Calculated properties

Formula  Symmetry  System  Method  Remark  Result
Pd₂PtNi₅  Cmmm  -  BEEF-vdW  -  net magnetic moment μ 0.55 μ_B/atom
Ag₅Pd₅Sn₂  Pmm2  ordered Pmm2 structure with 58% unlike-atom pairs  r2SCAN  -  cell volume per atom 16.8 Å³/atom
dolomite CaMgC2O6  R-3  +0.8% uniaxial strain along [11-20]  PBEsol  -  strain-induced change in total energy 0.301 meV/atom; applied uniaxial stress (σ > 0 for tension) 1.115 GPa
HfTi3S8  C2/m  -  GFN1-xTB (tight binding)  -  bulk modulus 56 GPa
C22H24O4  P-1  -  SevenNet-l3i5+D3(BJ) (machine-learned potential)  -  cell volume per atom 9.2 Å³/atom
La2BiTe  Cmme  -  optB86b-vdW  doubtful: it includes the strain energy of another functional's geometry  E_form -1.37 eV/atom
ScGe₃O₆H₃  R3m  -  PBEsol  -  E_form -1.43 eV/atom
NiAs-type BaO  -  -3% (101̄0) biaxial strain  PET-MAD-S 1.6 (machine-learned potential)  -  strain-induced change in total energy 14.10 meV/atom; mean in-plane stress (negative in compression) -3.790 GPa
Se3S  C2  C2 order with 50% unlike pairs  rev-vdW-DF2  -  theoretical band gap 1.09 eV
PdIn  Pm-3m  +1.2% biaxial strain in the (110) plane  GAM  -  mean density of states in a window of roughly ±0.2 eV centred on E_F 0.346 states/eV per atom; mean Fermi velocity ⟨v_F⟩ 10.17 10⁵ m/s; strain-induced change in total energy 2.924 meV/atom; mean in-plane stress (negative in compression) 2.337 GPa
PbSi5Ge6  C222  -  r2SCAN  -  cell volume per atom 22.7 Å³/atom
cubic CsMnCl₃  -  +1.5% (001) biaxial strain  PBEsol  -  net magnetic moment μ 0.00 μ_B/atom
Co₄Ag  R3̄m  -  MACE-MPA-0 (machine-learned potential)  -  cell volume per atom 12.5 Å³/atom
WSe2  Pmn21  at 8 GPa  LDA  doubtful: it includes the strain energy of another functional's geometry  enthalpy relative to the P6̄m2 phase -3.22 meV/atom
H₅PCl₂  Imm2  -  HSE06+D3(BJ)  -  theoretical E_g^dir 6.674 eV
Ti₆O  P3̄1c  -  r2SCAN-L  -  mean density of states in a window of roughly ±0.4 eV centred on E_F 0.821 states/eV per atom
VCu  Pm3̄m  -  PET-OMat-S (machine-learned potential)  -  cell volume per atom 13.0 Å³/atom
SrSO  Imm2  cell parameters taken from CaSO  DSH  -  theoretical E_g^dir 3.970 eV
Ca₄Ag₃Ge  R3̄m  +1.6% uniaxial deformation along [112̄0]  vdW-DF  -  mean density of states in a window of roughly ±0.2 eV centred on E_F 0.438 states/eV per atom
ordered TiSi₁.₂₅Ge₀.₇₅  Cm  -  PET-OMat-S (machine-learned potential)  -  E_form -0.48 eV/atom
CsRbOsO₄  I4̄  -  r2SCAN  -  bulk modulus 16 GPa
AsTe2  C2/m  -  optPBE-vdW  doubtful: the gap is so narrow that the bands may be crossed or inverted  theoretical E_g^dir 0.153 eV
ordered PbS₀.₂₅Se₀.₅Te₀.₂₅  P4mm  -  LDA  doubtful: the gap is so narrow that the bands may be inverted  directionally averaged hole effective mass (harmonic mean) 0.189 m₀
Pb₄HgSTe₄  I4mm  -  r2SCAN  -  cell volume per atom 32.5 Å³/atom